WTeMo2O12 [P4], under biaxial strain of -2.25% in the (100) plane | GGA-PBEsol | energy relative to the unstrained cell 13.61 meV/atom | mean in-plane stress, positive in tension -7.753 GPa
Zr5TiN6 [Pmmm], under biaxial strain of -1% in the (001) plane | PET-OMat-S (machine-learned potential) | energy relative to the unstrained cell 3.299 meV/atom | mean in-plane stress, positive in tension -4.559 GPa
Lu3Mn3Ga2Si [P-6], under biaxial strain of -1% in the (0001) plane | PET-OMat-S (machine-learned potential) | energy relative to the unstrained cell 1.080 meV/atom | mean in-plane stress, positive in tension -0.933 GPa
TaWS4, two-dimensional crystal, +0.75% in-plane uniaxial strain perpendicular to the shortest lattice vector | PET-OMAD-S (machine-learned potential) | energy relative to the unstrained cell 0.534 meV/atom | uniaxial stress, positive in tension 0.762 N/m
ordered Ba0.5Sr0.5ZrO3 [Pmm2], [001] axis strained uniaxially by +2.4% | MACE-MPA-0 (machine-learned potential) | energy relative to the unstrained cell 4.092 meV/atom | uniaxial stress, positive in tension 3.155 GPa
ordered InP0.5As0.5 [I-42d], [001] axis strained uniaxially by +0.5% | GGA-PBEsol | energy relative to the unstrained cell 0.110 meV/atom | uniaxial stress, positive in tension 0.264 GPa
ZrMoP [P-62m], +1.6% biaxial strain in the (0001) plane | rSCAN (remark: doubtful: it includes the strain energy of another functional's geometry) | energy relative to the unstrained cell 1.377 meV/atom
Al2PAs [R3m], -3% biaxial strain in the (0001) plane | GGA-PBEsol | energy relative to the unstrained cell 22.14 meV/atom | mean in-plane stress, positive in tension -5.608 GPa
NaSc2AuO4 [C2/m], [100] axis strained uniaxially by -2.4% | GGA-PBE | energy relative to the unstrained cell 4.332 meV/atom | uniaxial stress, positive in tension -3.492 GPa
zinc silicon nitride [R3m], -2.4% biaxial strain parallel to (0001), zero out-of-plane strain | PET-MAD-S 1.6 (machine-learned potential) | energy relative to the unstrained cell 18.15 meV/atom | mean in-plane stress, positive in tension -12.20 GPa
ordered Mg0.5Hg0.5S [R3m], under biaxial strain of -3.6% in the (0001) plane | GGA-PBEsol | energy relative to the unstrained cell 19.03 meV/atom | mean in-plane stress, positive in tension -3.524 GPa
CaPbPt3O8 [R3m], [11-20] axis strained uniaxially by +3% | PET-OMat-S (machine-learned potential) | energy relative to the unstrained cell 5.525 meV/atom | uniaxial stress, positive in tension 4.098 GPa
yavapaiite-type BaMoP2O8, under biaxial strain of -0.8% in the (001) plane | GGA-PBEsol | energy relative to the unstrained cell 0.968 meV/atom | mean in-plane stress, positive in tension -1.056 GPa
LiAuI4 [P21/c], +1.5% biaxial strain in the (001) plane | PET-OMAD-S+D3(BJ) (machine-learned potential) | energy relative to the unstrained cell 1.469 meV/atom | mean in-plane stress, positive in tension 0.522 GPa
double perovskite Ba2CaMoO6, +3% biaxial strain parallel to (001), zero out-of-plane strain | GGA-PBE | energy relative to the unstrained cell 19.82 meV/atom | mean in-plane stress, positive in tension 6.760 GPa
InGa3Al2P2As4 [P1], [100] axis strained uniaxially by +2% | PET-OMat-S (machine-learned potential) | energy relative to the unstrained cell 2.726 meV/atom | uniaxial stress, positive in tension 1.907 GPa
orthorhombic calcium chloride [Pnnm], under biaxial strain of -2% in the (100) plane | MACE-MPA-0 (machine-learned potential) (remark: doubtful) | energy relative to the unstrained cell 1.917 meV/atom | mean in-plane stress, positive in tension -0.531 GPa
4H-silicon carbide, -2.4% strain along the [0001] axis, no transverse cell relaxation | GGA-PBE | energy relative to the unstrained cell 11.09 meV/atom | uniaxial stress, positive in tension -13.39 GPa
RbOH [Cmcm], +3% shear strain between [010] and [001] | GGA-PBE | energy relative to the unstrained cell 0.085 meV/atom | shear stress 0.046 GPa
vacancy-ordered double perovskite Cs2PdI6, [110] axis strained uniaxially by +2% | MACE-MPA-0 (machine-learned potential) | energy relative to the unstrained cell 0.349 meV/atom | uniaxial stress, positive in tension 0.123 GPa
InGa2Al3N6 [Cm], [100] axis strained uniaxially by +3% | MACE-MPA-0 (machine-learned potential) | energy relative to the unstrained cell 8.948 meV/atom | uniaxial stress, positive in tension 8.118 GPa
KAlTe2 [I4/mcm], under biaxial strain of -1% in the (001) plane | MACE-MPA-0 (machine-learned potential) | energy relative to the unstrained cell 0.709 meV/atom | mean in-plane stress, positive in tension -0.344 GPa
Ti2CrN3 [P-3m1], [0001] axis strained uniaxially by +4.5% | SevenNet-0 (machine-learned potential) | energy relative to the unstrained cell 10.67 meV/atom | uniaxial stress, positive in tension 7.413 GPa
Pb3Se2Te [C2/c], -1.6% biaxial strain in the (100) plane | GGA-PBE | energy relative to the unstrained cell 3.304 meV/atom | mean in-plane stress, positive in tension -1.042 GPa